Calculations on the aqueous reaction H2O2 + Ge(SiH3)(OSiH3)3 → H2O + Ge(OSiH3)4 (undissociated molecules at 1 mol/L in pure water, no explicit solvent) with PBE0-D3(BJ)/SMD//B3LYP-D4 (remark: checked against only a few measurements) yield a reaction Gibbs energy Δ_rG at 25 °C of -413.7 kJ/mol.
Calculations on O at the asymmetric Σ75 52.2° GB with planes (3 -4 0)/(2 -11 10) in face-centred cubic Rh (lowest configuration found in the search, areal density 5.54 solute atoms/nm²) with DFT-PBEsol (remark: not checked against measurements; the solute changed the boundary's structure) yield a segregation energy from its most stable site in bulk Rh, mean per solute atom (negative if bound) of -2.03 eV.